- CsRbGeBr4 in I4mm, -2% biaxial strain in the (110) plane: evGW0@r²SCAN theoretical band gap 2.32 eV
- Sr2MgAu in Amm2: PBEsol (remark: without LO-TO splitting) ω_max(Γ) 228 1/cm
- BiPTe2Br2 in Pm: PET-OMat-S+D3(BJ) (machine-learned potential) average volume per atom 30.6 Å³/atom
- W4AlC2As in P-6m2: PBEsol lowest zone-centre optic mode frequency (negative when imaginary) 27.77 1/cm
- AgIn2PSe2 in I-4m2, +1% biaxial strain in the (001) plane: optPBE-vdW lowest zone-centre optic mode frequency (negative when imaginary) 26.43 1/cm
- 2H-WSe2: r²SCAN+rVV10 lattice parameter a 3.305 Å, c-axis lattice parameter 13.17 Å, mass per unit volume 9.112 g/cm³, average nearest-neighbour interatomic distance 2.534 Å [experiment: a = 3.29, c = 12.95 Å (hexagonal), density = 9.2 g/cm³ (hexagonal, 298 K)]
- Au3In in P4/mmm: PET-OMAD-S (machine-learned potential) (remark: without LO-TO splitting) ω_max(Γ) 158 1/cm
- Ga2Te3 in I41md: r2SCAN (remark: without LO-TO splitting) ω_max(Γ) 254 1/cm
- MgPb2Sn2Se5 in Imm2: r²SCAN+rVV10+SOC theoretical band gap 0.00 eV
- V5Pt in Cmmm: r2SCAN Debye temperature Θ_D from the average sound velocity 401.1 K
- GaAl4As5 in I-4m2: HSE06 theoretical band gap 2.07 eV
- FrBe2BO3F2 in R32: LDA (remark: doubtful: it includes the strain energy of another functional's geometry) formation energy per atom -3.10 eV/atom
- HfMo2Si2C5 in R3m: PBEsol+DMFT largest screened d-shell local moment in the paramagnetic phase 0.228 μB, largest instantaneous d-shell magnetic moment 1.767 μB, quasiparticle mass enhancement 1.173
- Ga3AlPAs3 in R3m, +2.4% biaxial strain in the (11-20) plane: PBEsol (remark: without LO-TO splitting) ω_max(Γ) 358 1/cm
- SrIr3Ga2 in P6/mmm: PBEsol ρ × λ parallel to the c axis 6.872 10⁻¹⁶ Ω m², Poisson's ratio (Voigt–Reuss–Hill average) 0.295, v_L (polycrystal) 4.638 km/s, transverse acoustic velocity v_T in polycrystalline form 2.501 km/s, Debye temperature Θ_D from the average sound velocity 320.5 K
- NbPt2S5Se in P3m1: HSE06+D3(BJ) average volume per atom 18.0 Å³/atom
- MgLa2HfO6 in R-3: PBEsol (remark: doubtful: two programs disagree under PBEsol) electron effective mass m* 2.40 m_e
- Ba3MgAg2 in P4/mmm: PBEsol formation energy per atom -0.15 eV/atom
- Cu2TeI3Br3 in P1: rVV10 electron effective mass m* 0.40 m_e
- Rb2NaZrOF5 in I4mm: optPBE-vdW (remark: doubtful) electron effective mass m* 6.82 m_e
- antiperovskite Gd3AlC, -3.6% biaxial strain in the (001) plane: HSE06 theoretical band gap 0.00 eV
- Sc3Au in Pm-3n: PBEsol lowest zone-centre optic mode frequency (negative when imaginary) -106.2 1/cm
- AgCuZnSnTe4 in I-4: r2SCAN average volume per atom 30.4 Å³/atom
- Rh3Ni in P-6m2: PBEsol (remark: not the ground state; doubtful) electrical resistivity at 300 K 11.7 μΩ·cm